Crystal, System, Functional, Remark, "Monolayer thickness (top atom of the uncoated surface to top atom of the molecules, excluding H) [Å]"
bare Cu(111), "ordered monolayer of the phosphonic acid C4H11O3P (R-PO(OH)2 → RPO3* + H2, R = butyl), 3.64 molecules per nm², 1 per cell", rev-vdW-DF2, this kind of calculation missed its lab check, 5.9